Simulation summary

Compound; Case; Method; Remark; Result
bixbyite In2O3; As-for-O substitution, total magnetic moment 0 μB for q = +5 and 1 μB for q = +4, metastable configuration at q = +5; r2SCAN meta-GGA; "it has rearranged away from the named sites; one charge is never the lowest (negative U); an unsure charge correction; one vibration describes it poorly; the host also self-traps holes; from an extrapolated curve; such barriers missed their lab check, and real ones can be far lower"; hole capture barrier from Marcus theory (initial charge state +4) 0.11 eV
glassy InGaZnO4; reaction Zn-O + CH3OH → Zn-OCH3 + H-O of one molecule with one Zn-O bond, single site picked for low TS energy, d(Zn–O) = 1.97 Å, attacked Zn coordination 4 O, leaving O coordination 2 Zn + 2 In, angles to the bond at that O = 84°, 113°, 166°; r2SCAN on r2SCAN+rVV10 geometries; "not checked against measurements; a learned potential made the glass; other bonds change too; the search is unsure in glasses with a metal"; energy of the molecular precursor state relative to the gas-phase molecule plus the empty glass 1.31 eV